Relaxed structures from a DFT study of these cases:
- a Si dangling bond (backed by three C) with added OH near the interface of Al2O3 on 4H-SiC(0001)
- a Si dangling bond (backed by three C) near the interface of Al2O3 on 4H-SiC(0001)

They can include metastable forms and reference structures, such as a clean host or a free molecule. Learned potentials proposed many of the starting structures, and made any amorphous part.

A periodic cell (Al50C75H4O82Si75), relaxed in r2SCAN:
286
Lattice="11.0974 0 0 -0.4268 11.0892 0 0.2194 0.2714 24.2736" pbc="T T T"
C 8.16 0.782 0.121
C 10.307 3.065 0.221
C 7.295 3.732 0.214
C 4.262 4.423 0.175
C 6.466 6.641 0.223
C 0.418 8.193 0.205
C 5.567 9.613 0.179
C 0.038 0.076 0.293
C 5.155 1.502 0.314
C 3.41 7.498 0.278
C 8.658 8.899 0.26
C 2.569 10.461 0.284
C 2.195 2.321 0.376
C 1.273 5.221 0.377
C 9.44 5.964 0.427
Si 6.466 0.251 0.802
Si 8.587 2.506 0.792
Si 5.588 3.255 0.842
Si 4.72 6.174 0.765
Si 6.872 8.385 0.791
Si 0.439 1.825 0.884
Si 7.71 5.434 0.904
Si 1.683 7.001 0.867
Si 3.904 9.192 0.9
Si 0.853 9.882 0.883
Si 8.98 10.668 0.856
Si 3.472 1.057 0.982
Si 2.618 4.04 1.002
Si 9.895 7.684 0.987
Si 10.685 4.726 1.053
C 6.449 0.282 2.725
C 8.579 2.508 2.728
C 4.715 6.211 2.707
C 6.885 8.424 2.714
C 3.452 1.044 2.826
C 0.47 1.79 2.78
C 5.582 3.255 2.751
C 2.597 4.011 2.848
C 7.711 5.457 2.791
C 1.729 6.953 2.776
C 9.86 7.692 2.843
C 3.87 9.19 2.776
C 0.893 9.911 2.776
C 9.002 10.653 2.756
C 10.696 4.727 2.884
Si 1.735 0.544 3.418
Si 9.847 1.289 3.396
Si 6.871 2.014 3.367
Si 3.892 2.775 3.436
Si 8.975 4.221 3.436
Si 5.997 4.982 3.39
Si 3.026 5.745 3.417
Si 8.139 7.19 3.409
Si 5.165 7.933 3.36
Si 2.166 8.677 3.411
Si 10.278 9.426 3.419
Si 7.295 10.147 3.379
Si 4.324 10.896 3.412
Si 0.889 3.498 3.462
Si 0.039 6.464 3.463
C 1.738 0.543 5.307
C 9.848 1.288 5.298
C 6.861 2.017 5.279
C 3.881 2.765 5.32
C 0.89 3.497 5.339
C 8.984 4.233 5.324
C 5.998 4.983 5.291
C 3.023 5.73 5.312
C 0.035 6.46 5.339
C 8.136 7.197 5.304
C 5.156 7.935 5.273
C 2.168 8.674 5.306
C 10.277 9.425 5.308
C 7.288 10.147 5.283
C 4.306 10.893 5.301
Si 6.439 0.291 5.918
Si 3.449 1.035 5.928
Si 0.458 1.77 5.94
Si 8.558 2.51 5.933
Si 5.591 3.258 5.926
Si 2.6 4 5.943
Si 7.705 5.474 5.933
Si 4.73 6.217 5.929
Si 1.743 6.952 5.949
Si 9.844 7.698 5.934
Si 6.856 8.427 5.925
Si 3.878 9.166 5.924
Si 0.888 9.905 5.934
Si 8.991 10.65 5.924
Si 10.698 4.73 5.951
C 6.428 0.288 7.805
C 3.447 1.035 7.811
C 0.461 1.767 7.822
C 8.553 2.511 7.823
C 5.592 3.262 7.815
C 2.598 3.994 7.83
C 10.698 4.729 7.834
C 7.712 5.48 7.819
C 4.726 6.215 7.822
C 1.739 6.943 7.832
C 9.842 7.7 7.812
C 6.85 8.424 7.819
C 3.872 9.167 7.82
C 0.89 9.896 7.817
C 8.986 10.649 7.811
Si 8.123 0.781 8.447
Si 5.159 1.532 8.432
Si 2.173 2.265 8.45
Si 10.265 2.994 8.444
Si 10.703 11.124 8.44
Si 7.293 3.768 8.469
Si 4.308 4.487 8.451
Si 1.312 5.217 8.47
Si 9.418 5.979 8.453
Si 6.433 6.699 8.473
Si 3.443 7.445 8.458
Si 0.453 8.171 8.456
Si 8.554 8.924 8.452
Si 5.577 9.655 8.466
Si 2.591 10.404 8.454
C 8.102 0.776 10.343
C 5.158 1.543 10.302
C 10.255 2.98 10.325
C 9.431 5.995 10.324
C 0.458 8.159 10.348
C 8.544 8.928 10.337
C 10.706 11.108 10.323
C 2.179 2.266 10.357
C 7.301 3.788 10.387
C 4.305 4.48 10.353
C 1.312 5.199 10.377
C 6.423 6.689 10.375
C 3.432 7.438 10.354
C 5.566 9.648 10.375
C 2.589 10.413 10.358
Si 0.457 1.753 10.907
Si 8.54 2.497 10.909
Si 5.601 3.255 10.948
Si 10.671 4.723 10.95
Si 4.712 6.205 10.949
Si 8.978 10.65 10.923
Si 6.389 0.29 10.986
Si 3.47 1.052 10.96
Si 2.601 3.983 10.962
Si 1.724 6.921 10.979
Si 9.836 7.715 10.969
Si 6.843 8.412 11.017
Si 3.856 9.162 10.964
Si 0.886 9.877 10.956
Si 7.764 5.531 11.053
H 0.491 1.704 12.381
O 10.559 4.672 12.53
O 6.181 0.34 12.617
O 3.616 1.128 12.633
O 8.432 2.436 12.572
O 5.591 3.16 12.616
O 2.763 3.973 12.635
O 4.538 6.13 12.633
O 1.803 6.9 12.639
O 9.729 7.898 12.623
O 6.852 8.243 12.626
O 3.752 9.251 12.62
O 0.871 9.685 12.602
O 9.066 10.736 12.557
O 7.987 5.706 12.682
H 5.024 6.832 13.096
Al 4.25 10.836 13.493
Al 3.966 2.857 13.593
Al 8.12 7.431 13.569
Al 9.356 4.109 13.675
Al 1.995 8.498 13.683
Al 10.176 9.444 13.7
Al 9.576 1.059 13.759
Al 6.9 2.353 13.754
Al 2.73 5.489 13.845
O 10.343 2.634 14.135
O 10.506 11.138 14.403
O 7.968 1.028 14.611
O 5.119 1.886 14.636
O 7.738 3.767 14.599
O 8.692 8.921 14.619
O 2.713 10.171 14.601
O 3.962 4.364 14.748
O 2.925 7.142 14.727
O 2.078 1.742 14.835
O 0.463 8.742 14.778
O 1.321 4.603 14.916
Al 1.121 11.117 14.866
Al 0.743 2.869 15.025
O 9.775 5.232 15.062
O 5.176 10.412 15.125
O 7.621 6.824 15.243
Al 7.943 5.138 15.736
Al 6.686 11.17 15.774
Al 0.187 5.515 15.932
Al 3.834 9.615 16.062
Al 8.151 8.393 16.228
Al 4.744 1.394 16.272
Al 4.448 4.405 16.43
Al 2.854 7.176 16.487
O 10.997 2.413 16.611
O 1 6.905 16.632
Al 0.384 8.627 16.602
O 0.612 10.713 16.603
O 6.24 4.389 16.763
O 4.542 8.008 16.834
O 2.322 8.9 16.85
O 6.408 1.383 16.892
O 7.372 10.018 16.905
O 3.491 11.123 17.024
O 9.712 8.474 17.147
O 4.063 2.789 17.155
O 8.874 5.062 17.324
O 3.266 5.549 17.27
Al 0.251 0.972 17.557
O 0.353 4.725 17.608
Al 6.866 2.951 17.689
Al 10.052 3.584 17.721
O 7.298 7.451 17.721
Al 1.934 10.461 17.85
O 8.548 2.621 18.062
Al 5.634 7.783 18.214
O 1.862 1.119 18.377
Al 1.874 5.192 18.401
Al 8.647 6.476 18.362
O 9.678 11.233 18.536
Al 3.286 2.139 18.598
O 0.584 9.08 18.609
Al 7.121 10.321 18.685
O 5.547 9.487 18.897
Al 9.902 9.085 18.97
O 10.644 2.626 19.211
O 2.379 3.581 19.207
Al 9.161 1.47 19.385
O 6.174 3.46 19.355
O 9.823 7.247 19.42
O 2.691 10.015 19.355
O 7.377 0.824 19.548
O 4.608 1.192 19.479
O 5.362 6.46 19.519
O 8.192 9.312 19.609
O 1.687 6.449 19.68
Al 4.307 10.472 19.676
O 8.137 5.511 19.771
Al 1.782 8.427 19.826
Al 6.477 5.116 19.944
Al 1.012 2.848 20.108
Al 5.928 2.049 20.451
O 3.387 8.138 20.596
Al 9.431 6.29 20.924
O 1.516 1.373 21.037
O 10.207 9.705 20.952
Al 4.422 6.894 21.061
O 9.62 1.173 21.193
O 0.668 4.186 21.185
Al 1.498 5.818 21.426
Al 8.516 9.189 21.405
O 4.511 10.334 21.441
Al 11.155 0.269 21.485
O 1.366 9.084 21.516
O 4.42 2.561 21.601
O 3.415 5.474 21.601
O 11.016 6.846 21.737
O 8.276 7.399 21.71
O 7.203 2.34 21.794
O 6.441 5.146 21.783
O 5.724 7.883 21.857
O 9.243 4.691 22.02
Al 3.023 9.332 22.038
O 7.268 10.365 21.964
Al 2.983 1.442 22.123
Al 8.263 0.946 22.377
Al 7.652 3.957 22.522
Al -0.011 8.527 22.526
Al 5.753 9.602 22.486
Al 3.93 4.066 22.615
Al 6.88 6.787 22.569
Al 10.837 4.199 22.735
O 2.744 10.959 23.032
O 0.375 0.353 23.141
O 3.506 8.034 23.122
O 9.357 9.147 23.119
O 2.595 2.816 23.174
O 1.22 5.252 23.22
H 5.35 1.766 23.494
H 9.711 6.283 23.613

A periodic cell (Al50C75H4O82Si75), relaxed in HSE06:
286
Lattice="11.0974 0 0 -0.4268 11.0892 0 0.2194 0.2714 24.2736" pbc="T T T"
C 8.163 0.787 0.126
C 10.311 3.073 0.228
C 7.299 3.736 0.221
C 4.268 4.428 0.185
C 6.471 6.646 0.231
C 0.422 8.198 0.21
C 5.573 9.617 0.188
C 0.042 0.081 0.291
C 5.159 1.508 0.324
C 3.415 7.506 0.281
C 8.664 8.902 0.257
C 2.574 10.47 0.275
C 2.202 2.327 0.375
C 1.276 5.226 0.371
C 9.445 5.968 0.434
Si 6.471 0.255 0.81
Si 8.592 2.511 0.798
Si 4.724 6.182 0.774
Si 6.88 8.391 0.799
Si 0.445 1.831 0.886
Si 5.593 3.26 0.852
Si 7.716 5.439 0.911
Si 1.688 7.006 0.871
Si 3.906 9.2 0.908
Si 0.86 9.889 0.887
Si 8.986 10.671 0.861
Si 3.475 1.062 0.99
Si 2.621 4.046 1.007
Si 9.899 7.69 0.993
Si 10.691 4.731 1.06
C 6.455 0.287 2.73
C 8.585 2.512 2.73
C 4.721 6.216 2.712
C 6.891 8.429 2.719
C 3.458 1.049 2.833
C 0.476 1.794 2.781
C 5.588 3.26 2.757
C 7.717 5.462 2.796
C 1.734 6.958 2.778
C 9.866 7.697 2.848
C 3.875 9.196 2.782
C 0.899 9.916 2.779
C 9.007 10.658 2.759
C 2.602 4.016 2.853
C 10.703 4.732 2.89
Si 1.74 0.548 3.421
Si 9.854 1.293 3.397
Si 6.877 2.019 3.37
Si 3.897 2.781 3.439
Si 8.981 4.225 3.438
Si 6.002 4.987 3.393
Si 3.031 5.751 3.419
Si 8.145 7.195 3.412
Si 5.17 7.939 3.362
Si 2.171 8.682 3.413
Si 10.284 9.432 3.42
Si 7.301 10.152 3.381
Si 4.329 10.902 3.416
Si 0.895 3.502 3.465
Si 0.045 6.47 3.465
C 1.744 0.547 5.308
C 9.854 1.293 5.297
C 6.867 2.022 5.278
C 3.887 2.771 5.321
C 0.897 3.501 5.339
C 8.991 4.238 5.324
C 6.005 4.989 5.292
C 3.029 5.735 5.312
C 0.042 6.465 5.34
C 8.142 7.202 5.304
C 5.162 7.94 5.273
C 2.174 8.679 5.306
C 10.284 9.431 5.307
C 7.295 10.152 5.282
C 4.313 10.899 5.302
Si 6.446 0.296 5.916
Si 3.455 1.04 5.926
Si 0.465 1.775 5.938
Si 8.565 2.514 5.93
Si 5.598 3.263 5.923
Si 2.606 4.005 5.941
Si 10.705 4.735 5.948
Si 7.712 5.479 5.93
Si 4.736 6.222 5.927
Si 1.749 6.957 5.947
Si 9.85 7.703 5.931
Si 6.863 8.432 5.922
Si 3.885 9.171 5.922
Si 0.895 9.91 5.931
Si 8.997 10.655 5.921
C 6.435 0.293 7.801
C 3.453 1.04 7.807
C 0.468 1.771 7.819
C 8.559 2.515 7.818
C 5.6 3.267 7.811
C 2.604 3.999 7.827
C 10.705 4.734 7.83
C 7.719 5.485 7.814
C 4.733 6.221 7.817
C 1.745 6.947 7.83
C 9.849 7.705 7.808
C 6.856 8.43 7.812
C 3.878 9.173 7.816
C 0.897 9.901 7.814
C 8.993 10.654 7.807
Si 8.129 0.786 8.442
Si 5.166 1.536 8.425
Si 2.181 2.271 8.446
Si 10.272 2.998 8.436
Si 4.315 4.492 8.444
Si 9.425 5.985 8.446
Si 8.56 8.928 8.444
Si 2.598 10.41 8.449
Si 10.71 11.128 8.433
Si 7.301 3.774 8.463
Si 1.318 5.221 8.466
Si 6.439 6.705 8.464
Si 3.449 7.45 8.452
Si 0.46 8.175 8.45
Si 5.584 9.66 8.46
C 8.108 0.78 10.336
C 5.166 1.549 10.294
C 10.261 2.983 10.313
C 4.315 4.485 10.343
C 9.439 6.001 10.315
C 3.438 7.444 10.345
C 0.465 8.163 10.34
C 8.55 8.933 10.326
C 10.714 11.112 10.313
C 2.187 2.271 10.351
C 7.313 3.796 10.379
C 1.317 5.203 10.374
C 6.43 6.696 10.36
C 5.573 9.653 10.365
C 2.595 10.421 10.352
Si 0.462 1.756 10.895
Si 8.549 2.501 10.901
Si 5.615 3.26 10.931
Si 10.672 4.724 10.939
Si 4.721 6.21 10.935
Si 0.893 9.879 10.948
Si 8.986 10.654 10.91
Si 6.394 0.294 10.976
Si 3.479 1.06 10.955
Si 2.612 3.988 10.952
Si 7.77 5.542 11.042
Si 1.733 6.926 10.971
Si 9.842 7.721 10.958
Si 6.851 8.416 11.005
Si 3.862 9.169 10.952
H 0.49 1.709 12.368
O 10.546 4.66 12.517
O 9.075 10.736 12.542
O 6.181 0.341 12.606
O 3.631 1.144 12.627
O 8.447 2.435 12.564
O 5.616 3.165 12.598
O 2.786 3.979 12.624
O 4.555 6.136 12.613
O 1.814 6.905 12.629
O 9.734 7.904 12.61
O 6.858 8.25 12.611
O 3.757 9.26 12.605
O 0.877 9.684 12.591
O 7.978 5.733 12.663
H 5.045 6.833 13.07
Al 4.25 10.839 13.48
Al 4.016 2.882 13.565
Al 8.122 7.429 13.552
Al 6.915 2.352 13.747
Al 9.381 4.072 13.679
Al 2.005 8.498 13.672
Al 10.174 9.438 13.687
Al 9.579 1.041 13.753
Al 2.734 5.478 13.845
O 10.359 2.606 14.133
O 10.492 11.116 14.405
O 7.969 1.024 14.602
O 5.138 1.909 14.629
O 7.757 3.766 14.585
O 8.697 8.91 14.608
O 2.72 10.152 14.593
O 3.974 4.364 14.739
O 2.924 7.129 14.719
O 0.477 8.768 14.772
O 2.054 1.685 14.866
O 1.333 4.571 14.915
Al 1.104 11.067 14.873
Al 0.751 2.833 15.037
O 9.799 5.193 15.066
O 5.163 10.44 15.129
O 7.652 6.815 15.236
Al 7.982 5.132 15.723
Al 6.687 11.177 15.773
Al 0.206 5.485 15.934
Al 3.827 9.615 16.059
Al 8.164 8.387 16.22
Al 4.746 1.38 16.253
Al 4.453 4.386 16.425
Al 2.853 7.167 16.477
O 10.995 2.403 16.623
O 0.998 6.897 16.608
Al 0.389 8.621 16.597
O 0.601 10.688 16.617
O 6.239 4.369 16.761
O 4.538 8.011 16.832
O 2.318 8.889 16.844
O 6.409 1.381 16.889
O 7.375 10.016 16.896
O 3.485 11.119 17.023
O 4.06 2.771 17.146
O 9.719 8.469 17.146
O 8.885 5.063 17.324
O 3.267 5.539 17.263
Al 0.253 0.959 17.561
O 0.367 4.714 17.61
Al 6.867 2.945 17.693
Al 10.059 3.578 17.729
O 7.301 7.452 17.712
Al 1.933 10.444 17.854
O 8.551 2.624 18.07
Al 5.639 7.786 18.207
O 1.86 1.098 18.385
Al 1.888 5.173 18.406
Al 8.645 6.474 18.36
O 9.677 11.234 18.539
Al 3.286 2.116 18.589
O 0.589 9.065 18.622
Al 7.134 10.319 18.68
O 5.559 9.485 18.897
Al 9.907 9.071 18.968
O 10.646 2.627 19.224
O 2.381 3.559 19.207
O 2.707 9.99 19.347
Al 9.165 1.466 19.389
O 6.177 3.46 19.362
O 9.819 7.243 19.419
O 7.384 0.82 19.543
O 4.609 1.186 19.488
O 5.368 6.462 19.518
O 8.205 9.316 19.612
O 1.699 6.431 19.683
Al 4.315 10.464 19.68
O 8.137 5.516 19.771
Al 1.787 8.42 19.838
Al 6.481 5.118 19.948
Al 1.015 2.843 20.119
Al 5.926 2.053 20.456
O 3.381 8.123 20.616
Al 9.429 6.296 20.925
O 10.213 9.699 20.975
O 1.518 1.372 21.055
Al 4.43 6.886 21.061
O 9.619 1.163 21.198
O 0.678 4.179 21.2
Al 1.504 5.812 21.428
Al 8.518 9.191 21.412
O 4.509 10.321 21.445
Al 11.153 0.268 21.499
O 1.372 9.084 21.524
O 4.42 2.556 21.613
O 3.423 5.47 21.611
O 11.021 6.844 21.735
O 8.277 7.403 21.711
O 7.205 2.341 21.795
O 6.448 5.147 21.785
O 5.725 7.874 21.863
O 9.244 4.699 22.023
Al 3.028 9.324 22.048
O 7.264 10.36 21.97
Al 2.987 1.442 22.137
Al 8.26 0.943 22.38
Al 7.656 3.959 22.527
Al -0.013 8.532 22.527
Al 5.75 9.593 22.496
Al 3.938 4.064 22.627
Al 6.886 6.785 22.575
Al 10.837 4.218 22.743
O 2.754 10.96 23.049
O 3.527 8.053 23.145
O 9.349 9.139 23.134
O 0.372 0.34 23.153
O 2.608 2.812 23.195
O 1.223 5.263 23.231
H 5.354 1.776 23.504
H 9.715 6.286 23.62
